IrSiSe (space group No. 14) by r2SCAN+rVV10 → formation energy -0.64 eV per atom
Sc2Se3 (space group No. 70) by r2SCAN → formation energy -1.97 eV per atom
SnAs2 (space group No. 62) by r2SCAN → formation energy -0.04 eV per atom
Al4NiCaAs2 (space group No. 166) by r2SCAN → formation energy -0.71 eV per atom
face-centered cubic Zn, spin-paired calculation by r2SCAN → formation energy 0.03 eV per atom
CdMgI4 (space group No. 164) by r2SCAN+rVV10 → formation energy -0.96 eV per atom
TiSr2SiN4 (space group No. 29) by r2SCAN → formation energy -1.41 eV per atom
Sn4Si2TeSe2S5 (space group No. 1) by r2SCAN+rVV10 → formation energy -0.53 eV per atom
PbVO3 (space group Imma) by r2SCAN+U → formation energy -2.06 eV per atom
BaCs2GeCl6 (space group No. 8) by r2SCAN → formation energy -2.05 eV per atom
Cd3PrP3 (space group No. 194) by r2SCAN → formation energy -0.63 eV per atom
VCoAs (space group F-43m) by OFR2 → formation energy -0.42 eV per atom
MnCaSiS4 (space group No. 23) by r2SCAN → formation energy -1.31 eV per atom
GaMgBaNaSe4 (space group No. 82) by PBEsol → formation energy -1.24 eV per atom
CsSc4SbS4 (space group P-6m2) by r2SCAN → formation energy -1.84 eV per atom
OsSi2S2 (space group No. 14) by r2SCAN → formation energy -0.33 eV per atom
NiCoZr4 (space group No. 97) by r2SCAN → formation energy -0.23 eV per atom
Nb6PbS8 (space group No. 147) by PBEsol → formation energy -1.14 eV per atom
SiSF8 (space group No. 160) by HSE06+D3 → formation energy -2.45 eV per atom
BaSiBr (space group No. 82) by r2SCAN → formation energy -1.40 eV per atom
LiO2 (space group P63/mmc) by r2SCAN → formation energy -0.99 eV per atom
Be3Ru (space group No. 139) by r2SCAN → formation energy -0.35 eV per atom
Bi3In (space group No. 166) by r2SCAN+rVV10 → formation energy 0.04 eV per atom
V5PS3 (space group No. 8) by r2SCAN → formation energy -1.01 eV per atom